Formula	Symmetry	System	Functional	Remark	Result
m-hafnium(IV) oxide	-	C_O–Sn_Hf complex, at the O site with 3 Hf neighbors (average distance 2.08 Å), spin moment 2 μB in the 0 charge state and 1 μB in the -1 charge state, with the -1 charge state in a metastable structure	hybrid DFT (HSE06)	one charge is never the lowest (negative U); the spin is unsure; the host also self-traps holes; such values missed their lab check	emission width at 0 K (hole capture at charge -1) 0.50 eV
alpha-aluminum(III) oxide	-	point defect Hg_Al, spin-polarized, total moment 1 μB at charge state -2 and 0 μB at charge state -3	DFT (r2SCAN)	such values missed their lab check	emission width at 0 K (hole capture at charge -3) 0.66 eV
gallium(III) antimonide	-	point defect O_Sb, total magnetization (μB): 1 for q = 0, 0 for q = -1, metastable minimum for q = -1	HISS	one charge is never the lowest (negative U); such values missed their lab check	emission width at 0 K (hole capture at charge -1) 0.16 eV
hafnium zirconate	Pc	F_O–Hᵢ complex, O site, 1 Hf + 2 Zr neighbours at a mean 2.11 Å, net moment 1 μB at charge -1 and 0 μB at charge -2	HISS	one charge is never the lowest (negative U); one vibration describes it poorly; the host also self-traps holes; such values missed their lab check	emission width at 0 K (hole capture at charge -2) 0.44 eV
gallium mononitride	-	Be_Ga–Zn_Ga complex, spin-polarized, total moment 1 μB at charge state -1 and 0 μB at charge state -2	hybrid DFT (HSE06)	the pair isn't bound at some charges; such values missed their lab check	emission width at 0 K (electron capture at charge -1) 0.46 eV; emission width at 0 K (hole capture at charge -2) 0.31 eV
indium monophosphide	-	point defect Cr_In, spin-polarized, total moment 3 μB at charge state 0 and 4 μB at charge state -1	DFT (r2SCAN)	such values missed their lab check	emission width at 0 K (hole capture at charge -1) 0.13 eV
zinc-blende SiGe	-	point defect Ag_Si, ordered-alloy cell, N↑ − N↓ equivalent to 2 μB with defect charge +1 and 1 μB with defect charge 0	DD-r²SCAN	the spin is unsure; such values missed their lab check	emission width at 0 K (electron capture at charge +1) 0.05 eV; emission width at 0 K (hole capture at charge 0) 0.05 eV
4H-carborundum	-	S_C–Cᵢ complex, at the k site of the C sublattice, magnetization 1 μB (charge state +3) and 0 μB (charge state +2), metastable geometry in charge state +2	hybrid DFT (HSE06)	the pair isn't bound at some charges; such values missed their lab check	emission width at 0 K (electron capture at charge +3) 0.29 eV
beta-trisilicon tetranitride	-	point defect Tc_Si, total magnetization (μB): 1 for q = -2, 0 for q = -3, metastable minimum for q = -2	hybrid DFT (HSE06)	one charge is never the lowest (negative U); such values missed their lab check	emission width at 0 K (electron capture at charge -2) 0.51 eV; emission width at 0 K (hole capture at charge -3) 0.51 eV
rutile (titanium(IV) oxide)	-	point defect Ru_Ti, total magnetization (μB): 3 for q = +1, 2 for q = 0, metastable minimum for q = +1	HISS	depends on the cell's size; the host also self-traps holes; such values missed their lab check	emission width at 0 K (hole capture at charge 0) 0.58 eV
baddeleyite (zirconium(IV) oxide)	-	vanadium atom occupying a zirconium lattice site, spin-polarized, total moment 0 μB at charge state +1 and 1 μB at charge state 0	DD-r²SCAN	such values missed their lab check	emission width at 0 K (electron capture at charge +1) 0.61 eV
aluminium nitride	-	B_Al–Hᵢ complex, total magnetization (μB): 1 for q = 0, 0 for q = -1, metastable minimum for q = -1	hybrid DFT (HSE06)	one charge is never the lowest (negative U); such values missed their lab check	emission width at 0 K (hole capture at charge -1) 0.76 eV